{"formula": "monoclinic EuInGe2O7", "sg": "C2", "xc": "r2SCAN", "In 5p orbital occupancy per atom": 0.7, "VBM-referenced center of mass of the occupied In 5p partial DOS [eV]": -3.35, "Ge 4s orbital occupancy per atom": 0.5, "VBM-referenced center of mass of the occupied Ge 4s partial DOS [eV]": -7.12, "Ge 4p orbital occupancy per atom": 1.0, "VBM-referenced center of mass of the occupied Ge 4p partial DOS [eV]": -3.96}